Computed values

DFT-r2SCAN predicts that Zr₁₀Bi₇ (P3̄1m) has an average Bader volume per Zr atom of 18.4 Å^3 and an average Bader volume per Bi atom of 31.5 Å^3. DFT-r2SCAN predicts that Y₂AuN (Cmcm) (remark: metallic, and in good metals electrons carry most of the heat) has a B/G ratio of 2.67, a P-wave velocity VP of 4.43 km/s, a transverse sound velocity of 2.21 km/s, an average sound velocity of 2.48 km/s, a Debye temperature (ΘD) of 277 K and a lower limit of lattice thermal conductivity of 0.69 W/(m K).